Simulation summary

Compound  Symmetry  Case  measured  Theory  Remark  Result
wurtzite BN  -  -  BN (hexagonal, P63/mmc): band gap 5.9 eV (direct)  HSE06  -  computed largest energy gap near the Fermi level 6.538 eV; computed energy separation between the highest filled and lowest empty states 6.538 eV
NbNaO3  R3c, #161  -  NbNaO3 (Pbcm): band gap 3.4 eV (photoconductivity)  r2SCAN  -  computed largest energy gap near the Fermi level 3.328 eV; computed energy separation between the highest filled and lowest empty states 3.328 eV
chalcopyrite AlCuTe2  -  Na(Al), 1 in 8  -  vdW-DF3-opt2  doubtful: it includes the strain energy of another functional's geometry  substitutional energy 0.76 eV
AlZn3Zr4  P4/mmm, #123  B(i)^0, 32-atom cell, from the pure elements  -  r2SCAN  -  defect formation energy 0.05 eV
Ni2PdPt  R3m, #160  (11-20) surface, 8.0 Å film  -  r2SCAN  -  mean nearest-neighbor separation 2.499 Å; slab thickness d between the centres of the outermost atoms 6.867 Å; shortest nearest-neighbor distance 2.357 Å
InTi4  -  (010) thin film, about 8 Å thick ({001} on the underlying tetragonal axes), with Al for the outermost In  -  PBEsol+DMFT  -  largest local d moment surviving at long times in the paramagnet 0.556 Bohr magnetons; largest unscreened (instantaneous) d-shell local moment 1.789 Bohr magnetons; mass enhancement m*/m 1.323
SnGe3Si12  P1, #1  Vac(Si)^0 (site 2 of 12), 48-atom cell  -  PBEsol  -  mean outward relaxation of the nearest neighbours around the defect -0.480 Å; maximum atomic displacement in the host lattice 1.247 Å
SnGeSeTe  Cc, #9  (010) surface, 4.2 Å film  -  r2SCAN  -  valence band maximum below the vacuum level 4.85 eV
In2Pd4LaMg  R-3m, #166  (11-20) surface, 6.8 Å film  -  HSE06  doubtful  DOS within ~0.2 eV of EF 0.394 states/eV per atom
BaAuSbSe3  P21/m  (010) surface, 4.1 Å film  -  HSE06  -  CBM depth below vacuum 4.19 eV
scheelite WCaO4  -  Mn(Ca), 12.5% Mn  -  r2SCAN  -  total magnetic moment per cell 5 Bohr magnetons; highest spin magnetic moment among all atomic sites 4.551 Bohr magnetons
SnAgBaNaS4  I-4, #82  -  -  r2SCAN  -  lattice constant a 7.122 Å; c lattice constant 8.153 Å
Ti2TaGe  P4/mmm  (110) surface, 11.7 Å film  -  LDA  -  DOS within ~0.2 eV of EF 1.012 states/eV per atom
Ag3PSe4  Pmn21  Ge substituting for Ag (site 2 of 2), 1 in 12  -  SCAN+rVV10  doubtful: it includes the strain energy of another functional's geometry  substitutional energy 1.06 eV
Ga3In2As4Sb  F222, #22  Zn(In), 1 in 6  -  r2SCAN  -  computed energy separation between the highest filled and lowest empty states 0.000 eV
Sb4Te3  R-3m, #166  Ti(Sb) (6-fold site), 1 in 16  -  PBEsol+DMFT  -  largest local d moment surviving at long times in the paramagnet 1.895 Bohr magnetons; largest unscreened (instantaneous) d-shell local moment 2.297 Bohr magnetons